Relaxed structures from a DFT study of the aqueous cleavage of the Si-C bond of Si(OSiH3)2(OH)-CH3 (a cluster model of a low-k organosilicate) by water (helped by ethylenediamine); 3 further explicit waters

They can include metastable forms and fragments. Learned potentials proposed many of the starting structures.

The reactants' complex (3 C, 26 H, 2 N, 7 O and 3 Si atoms, singlet), relaxed in B3LYP-D4 in a continuum of water:
41
pbc="F F F"
O 1.205 -0.108 -0.07
Si 1.6 1.377 0.357
O 0.682 1.847 1.666
Si -0.244 3.097 2.185
O 1.243 2.486 -0.827
Si 0.289 2.854 -2.107
C 3.386 1.599 0.798
O -1.219 -3.842 -0.214
N -0.782 -1.386 1.204
C -2.019 -0.596 1.446
C -2.479 0.189 0.228
N -2.696 -0.661 -0.949
O 2.675 -2.279 -0.011
O -0.207 -0.865 -2.213
O 0.887 -3.348 -1.872
H 0.357 -0.51 -1.472
H -0.977 2.659 3.397
H 0.6 4.272 2.524
H -1.222 3.5 1.142
H -1.11 2.418 -1.877
H 0.311 4.326 -2.293
H 0.8 2.207 -3.341
H 3.661 0.944 1.641
H 3.599 2.64 1.091
H 4.034 1.343 -0.056
H 2.179 -1.401 -0.019
H 3.554 -2.081 -0.366
H -0.398 -1.719 2.095
H -0.008 -0.826 0.718
H -1.817 0.103 2.269
H -2.801 -1.296 1.778
H -1.726 0.949 -0.03
H -3.39 0.735 0.535
H -3.174 -0.123 -1.674
H -3.319 -1.44 -0.721
H -1.027 -4.589 0.373
H -0.973 -2.241 0.637
H -0.432 -3.778 -0.818
H -1.115 -0.895 -1.802
H 1.598 -3.082 -1.242
H 0.473 -2.479 -2.111

The products' complex (3 C, 26 H, 2 N, 7 O and 3 Si atoms, singlet), relaxed in B3LYP-D4 in a continuum of water:
41
pbc="F F F"
O -1.097 1.455 1.133
Si -1.395 0.786 -0.332
O -2.946 0.216 -0.293
Si -3.811 -1.135 0.056
O -1.425 1.995 -1.449
Si -1.166 2.359 -3.027
C 1.553 3.742 -0.721
O -0.029 -4.243 0.059
N 0.29 -1.805 1.506
C 1.617 -1.515 2.108
C 1.646 -0.219 2.902
N 1.389 0.969 2.075
O -0.347 -0.362 -0.682
O -0.95 -2.597 -1.909
O 2.172 0.109 -1.392
H 1.31 2.871 -0.097
H -2.973 -2.122 0.783
H -4.966 -0.757 0.906
H -4.314 -1.751 -1.196
H 0.128 1.801 -3.492
H -2.256 1.804 -3.869
H -1.146 3.833 -3.169
H 2.401 4.287 -0.283
H 0.676 4.404 -0.777
H 1.818 3.401 -1.733
H -0.335 -3.72 -0.727
H 0.798 -4.662 -0.221
H 0.059 -1.169 0.681
H -0.462 -1.723 2.2
H 1.878 -2.349 2.774
H 2.347 -1.491 1.285
H 0.886 -0.259 3.699
H 2.632 -0.174 3.398
H 1.559 1.81 2.631
H -0.167 1.261 1.498
H 2.054 1.008 1.298
H 0.251 -2.772 1.115
H -0.726 -1.707 -1.49
H -0.461 -2.619 -2.744
H 2.287 1.07 -1.377
H 1.219 -0.032 -1.127

An intermediate (3 C, 26 H, 2 N, 7 O and 3 Si atoms, singlet), relaxed in B3LYP-D4 in a continuum of water:
41
pbc="F F F"
O -1.611 0.072 -0.593
Si -1.346 -0.414 1.002
O 0.146 0.641 1.067
Si 0.888 1.658 2.088
O -2.659 -1.629 0.843
Si -3.978 -1.688 -0.097
C -2.182 0.526 2.405
O -0.491 -1.659 -2.382
N -0.29 2.179 -1.785
C 0.764 1.754 -2.715
C 1.972 1.173 -1.996
N 1.633 -0.015 -1.17
O -0.281 -1.714 1.326
O 2.225 -1.734 2.269
O 3.826 -1.282 0.12
H 1.286 -1.724 1.934
H 2.288 1.865 1.624
H 0.938 1.148 3.485
H 0.229 2.995 2.13
H -3.682 -2.058 -1.51
H -4.903 -2.728 0.437
H -4.733 -0.402 -0.126
H -1.658 0.327 3.356
H -3.236 0.246 2.542
H -2.133 1.614 2.235
H -0.755 -2.558 1.322
H 1.058 0.249 -0.331
H -1.095 0.865 -0.926
H -1.051 2.615 -2.308
H 1.135 2.582 -3.345
H 0.341 0.997 -3.394
H 2.426 1.918 -1.325
H 2.727 0.871 -2.734
H 1.085 -0.714 -1.704
H 2.493 -0.476 -0.8
H -0.575 -2.567 -2.054
H 0.066 2.898 -1.15
H -1.017 -1.109 -1.749
H 2.342 -2.607 2.672
H 3.3 -1.463 0.942
H 4.509 -0.651 0.392
